Simulation summary

PBEsol run on α-cristobalite SiO2(101) slab bearing 4.9 single silanols (≡Si-OH) per square nanometer of surface, band of the bend of CH bonded to two C and Hf (the 2nd highest in wavenumber of 6 such; 2 modes per cell) at the reacting site after the step O-H* + HfCp2Cl2 → O-Hf(C5H5)2Cl* + HCl, lateral cell size 1.6 nm² (remark: not checked against measurements; the product may have lower forms) finished: absolute IR intensity A per cell (E-field perpendicular to the surface) = 0.2 km/mol